## tricarbonyl(2,3-dimethylbutadiene)ruthenium adsorbed on diamond(100)-(2×1), with one H on each dimer atom, 0.99 intact molecules per nm²
HSE06-D3//r²SCAN+rVV10 results
remark: not checked against measurements
adsorbate binding energy E_b (more negative = stronger binding): -0.58 eV

## HfF4 (100) surface, ligand transfer F* + SiHCl(CH3)2 → Cl* + SiHF(CH3)2, which hands Cl to a top Hf atom (originally bonded to 6 F), surface unit cell of 1.52 nm²
RPBE//r²SCAN+rVV10 results
remark: not checked against measurements
adsorption energy of the reactant in the initial state, negative when bound: 0.24 eV
reaction energy ΔE = E(separated products) − E(separated reactants): 0.03 eV
energy change from the separated reactants to the products as adsorbed, desorption not included: 0.31 eV
E_des(product): -0.29 eV